Calculated properties

Compound	Space group	Case	Theory	Remark	Result
reaction Rh(hfac)(CO)2* → Rh(hfac)(CO)* + CO* on Rh(111)	-	hfac: hexafluoroacetylacetonate	optB88-vdW//rev-vdW-DF2	this method puts whole depositions too far uphill	surface reaction energy ΔE, each adsorbate in its own cell 0.09 eV
aqueous cleavage of the Si-O bond of SiF-O at a corner of the cage Si4O6, whose other corners bear H (a cluster model of SiO2) by H3PO4	-	3 added explicit waters, c(etchant) = 1 mol/L, along the associative path	r²SCAN-D4/SMD//B3LYP-D4	this method missed its lab check	largest free energy barrier at 25 °C measured from the reactants or any preceding minimum 32.5 kJ mol⁻¹; common logarithm of the transition-state theory (TST) rate per bond per second in 1 molar etchant at 25 °C 7.1
amorphous Si3N4 surface with 4.3 NH2 nm⁻² and 4.3 NH nm⁻²	-	reaction NH2* + HCOOH → O2CH* + NH3, 1.16 nm² periodic slab, gas held at 10 Pa	transition-state theory on r²SCAN+rVV10	not checked against measurements; its edge-sharing tetrahedra may be unusually reactive; one patch of a glass that a learned potential made; the slab has a lower form	Arrhenius activation energy of the gaseous product's desorption step, 250 °C 0.19 eV; log10(ν_des / s⁻¹) of the gaseous product at 250 °C 14.8; log10[k_des(product) (s⁻¹)] at 250 °C 12.9
MgO	Fm-3m	C on O's site, in the growth that favours it most, with chemical potentials relative to the elements of 0 eV for C and -5.95 eV for O	r²SCAN with HSE06 band edges	not checked against measurements	defect formation energy of the +2 charge state for E_F at the valence band edge 0.53 eV; defect formation energy of the +1 charge state for E_F at the valence band edge 1.48 eV; defect formation energy of the 0 charge state for E_F at the valence band edge 4.11 eV; defect formation energy of the -1 charge state for E_F at the valence band edge 8.00 eV; defect formation energy of the -2 charge state for E_F at the valence band edge 13.12 eV; formation energy with the Fermi level at midgap 4.11 eV
the reaction Al(CH3)2Cl* + IrCl(CO)3* → Al(CH3)2Cl2* + Ir(CO)3* on Al/Ir-terminated IrAl(110)	-	-	r²SCAN+rVV10//rev-vdW-DF2	the same calculation in rev-vdW-DF2 missed its lab check; only an estimate, as no saddle converged; further bonds break past the saddle	activation energy relative to the separately adsorbed reactants 1.41 eV
a Si dangling bond (backed by three N) near the interface of Si3N4 on the polar faces of Al0.25Ga0.75N	-	5.1 Å into the amorphous Si3N4 from interface 2, the N face, (000-1), of Al0.25Ga0.75N against Si3N4, total charge 0, reaction: Si• + HF → Si-F + H	r2SCAN meta-GGA	one path at one site in one model; the start was held apart, and is no minimum; the path dips below its start; not checked against measurements	formation energy of the initial state from the neutral dangling bond and gas-phase HF -0.25 eV
3C-SiC	F-43m	Ni on Si's site, charge -1, 3 unpaired electrons	r2SCAN meta-GGA	-	distance between Ni and its 4 nearest C neighbours 1.98 Å; Ni–C bond-stretching force constant (4 nearest C neighbours) 6.5 eV/Å²
the reaction SiH2OC(CH3)(CHC(CH3)(O))* → acac* + SiH2* on Ir(211)	-	acac: acetylacetonate	r²SCAN+rVV10//rev-vdW-DF2	the same calculation in rev-vdW-DF2 missed its lab check; a pose with a barely broken bond is lower; the saddle has no imaginary mode on a rigid slab; the barrier may be too low, as DFT didn't follow the whole path	forward activation barrier from the adsorbed reactant 0.66 eV
free-standing hexagonal BN monolayer with one B atom replaced by Mg	-	-	dielectric-dependent range-separated hybrid r²SCAN	the conduction band edge is a weakly bound state; such values missed their lab check	E_CBM - E(0/+) 6.55 eV; E_CBM - E(-/0) 4.57 eV
gas-phase dissociative ionization e⁻ + HfCl(NMe2) → Hf(NMe2) + Cl⁺ + 2 e⁻	-	-	B2GP-PLYP-D3(BJ)//ωB97X-D3(BJ)	not checked against measurements; the spin-orbit correction may lower a closed shell slightly too much	0 K thermochemical limit for the reaction 18.18 eV
reaction Co(acac)3* + H* → Co(acac)2* + Hacac* on Al/Co-terminated CoAl(110)	-	Hacac: acetylacetone (enol), acac: acetylacetonate	RPBE//rev-vdW-DF2	a lower minimum lies just before the saddle; DFT didn't follow the whole path	activation energy relative to the separately adsorbed reactants 1.33 eV
elementary step MoO(HCl)(NH2)* → MoO(NH2)* + HCl* on the Mo/N termination of β-Mo2N(001)	-	-	optB88-vdW//rev-vdW-DF2	this method puts whole depositions too far uphill	surface reaction energy ΔE, each adsorbate in its own cell -0.82 eV
low-density amorphous structure of InGaZnO4 at 5.53 grams per cubic centimetre	-	O atom (bonded to 1 In and 2 Ga; 3.07 Å from the defect) (the higher in coupling of 2 such) at an O vacancy (charge 0; the missing O was bonded to 1 Ga and 2 Zn; nearest metals Ga at 1.4 Å, Zn at 1.8 Å, Ga at 2.9 Å, Zn at 3.1 Å and Ga at 3.8 Å)	LAK on r²SCAN geometries	such values missed their lab check; a learned potential made the glass	nuclear quadrupole coupling constant C_Q of ¹⁷O 5.38 MHz
reaction Mo((CH3)3CN)2Cl2* + H* → Mo((CH3)3CN)2Cl* + HCl* on Mo(110)	-	-	harmonic transition-state theory on rev-vdW-DF2	this method missed its lab check on barriers; probably too high; only an estimate, as no saddle converged	log10 of the forward rate coefficient in s⁻¹ per surface site at 200 °C, for unit coverages of the reactants -10.0; log10 of the forward rate coefficient in s⁻¹ per surface site at 300 °C, for unit coverages of the reactants -5.8; log10 of the forward rate coefficient in s⁻¹ per surface site at 400 °C, for unit coverages of the reactants -2.8; lg(k_rev/s⁻¹) at 300 °C, site-normalised, unit coverages 12.7
near-interfacial V_O in an amorphous HfO2/Al2O3 bilayer, both layers amorphous	-	z = 0.5 Å into a-Al2O3 (z = 0 at interface 2), bonding neighbors: 2 Al, 1 Hf	TASK	one site in one model; the glass itself may hold the carrier; the same calculation in HSE06 missed its lab check	0/-2 CTL referenced to the VBM of amorphous HfO2 4.48 eV
amorphous indium gallium zinc oxide with an atomic ratio of In:Ga:Zn = 3:1:2	-	In atom (with a share of the trapped electrons; neighbours O at 2.10, 2.19, 2.20 and 2.37 Å; nearest metal In at 2.96 Å; 2.75 Å from the defect) at interstitial H (charge -1; as a hydroxyl; nearest metals In at 2.7 Å, In at 2.8 Å, In at 2.8 Å, Ga at 2.9 Å and Zn at 3.3 Å)	HSE06 on r²SCAN geometries	such values missed their lab check, which had only other elements; a learned potential made the glass; it may ionize in a larger cell; metals trap two of the electrons, and in HSE06 such forms are almost never as stable as charge +1	¹¹⁵In nuclear quadrupole coupling constant (C_Q) 269 MHz; asymmetry η_Q of the quadrupole coupling tensor 0.63
bare (0001) face of ruthenium	-	reaction Ru(tmm)(CO)3 → C7H5O3Ru* + H* (by C-H scission; Ru(tmm)(CO)3 = tricarbonyl(trimethylenemethane)ruthenium) at a full inhibitor layer of butylphosphonic acid (bound by BuPO3H2 → PC4H10O3* + ½ H2; 5.7 per nm²), 1.57 nm² periodic slab, gas held at 10 Pa	transition-state theory on r²SCAN+rVV10	not checked against measurements; a surface atom is drawn up, over an unknown barrier; from a constrained structure, not a true saddle; its electronic state is in doubt; the reference layer relaxed to a lower form; with estimated vibrations	log₁₀ of the Arrhenius prefactor for the surface reaction starting from the adsorbed state, in s⁻¹, at 250 °C 12.5; log10 of the forward rate constant from the adsorbed state (s⁻¹) at 250 °C -67.1
amorphous In-Ga-O with In:Ga = 2:1	-	O atom (bonded to 3 In and 1 Ga; 3.59 Å from the defect) at an O vacancy holding one H (charge +1; as H on metal; the missing O was bonded to 1 In and 2 Ga; nearest metals Ga at 2.1 Å, Ga at 2.5 Å, In at 3.1 Å, Ga at 3.2 Å and Ga at 3.6 Å)	HSE06 on r²SCAN geometries	such values missed their lab check; a learned potential made the glass	nuclear quadrupole coupling constant C_Q of ¹⁷O -2.09 MHz
InAl7N8	Cm, #8	As at an interstitial site, chemically ordered alloy	r2SCAN meta-GGA	the guest may have taken a host atom's site	arsenic Bader net charge at a total defect charge of +5 2.21 e
Si-terminated C54 TiSi2(010) roughened by a half-monolayer strip of its own atoms between two straight steps	-	cut with its top layer 0.72 Å above the next (Ti) layer, steps about 12.8 Å apart, 122 Å² surface cell, with a the shortest axis and c the longest	PBEsol + Boltzmann transport	the same calculation in r2SCAN missed its lab check on pure metals; the bare face reconstructs in this cell	drift-momentum loss fraction 1 − p on electron scattering (specular = 0) 0.560; excess resistivity × film thickness per surface, thick-film limit, mean over current directions 10.86 μΩ cm nm; Δρ·d per surface (thick-film limit, current along [100], parallel to the steps) 6.04 μΩ cm nm; per-surface coefficient of the 1/thickness term in thick-film resistivity along [001], across the steps 15.88 μΩ cm nm
GaN	-	Pt substituting for Ga	HSE06 hybrid DFT	-	ZPL (e⁻ capture at q = +1) 2.24 eV; Franck-Condon shift d_FC for capture of an electron by a center of charge +1 0.56 eV; ⟨ħω⟩ (e⁻ capture, initial q = +1) 75 meV; S (Huang–Rhys, lower bound) for e⁻ capture at q = +1 7.5; classical ΔE_b for nonradiative electron capture at charge +1 1.25 eV; peak photon energy emitted if electron capture by the +1 charge state is radiative 1.68 eV
encounter complex of Ru(C6H6) and CH3OH en route to the oxidative-addition product RuH(C6H6)(CH3O) in the gas phase	-	triplet state	PW6B95-D3(BJ)//ωB97X-D3(BJ) (ωB97X-V for some structures)	not checked against measurements	enthalpy relative to the separated reactants at 298 K -52.6 kJ mol⁻¹
amorphous HfO2 surface with an OH density of 6.7 nm⁻²	-	bis(ethylcyclopentadienyl)ruthenium adsorbed on a full inhibitor layer of acetylacetone (enol) (bound by Hacac + OH* → C5H7O2* + H2O; 3.3 per nm²), less one molecule per cell,, in-plane cell area 1.19 nm²	transition-state theory on rev-vdW-DF2//r²SCAN+rVV10	not checked against measurements; crowded by its periodic images; one patch of a glass that a learned potential made; with estimated vibrations	Arrhenius E_a for molecular desorption at 250 °C 0.59 eV; log10 of the rate constant for non-dissociative desorption in s⁻¹ at 150 °C 11.1; log10 of the rate constant for non-dissociative desorption in s⁻¹ at 250 °C 12.5
subsurface interstitial H under the Pd(111) surface	-	1.7 H atoms/nm², most stable site up to 2.15 Å deep	RPBE on rescaled rev-vdW-DF2 geometries	the same calculation in rev-vdW-DF2 missed its lab check on pure metals	absorption energy of H relative to ½ H2(g) (negative = exothermic) -0.09 eV; relative energy vs. surface H 0.34 eV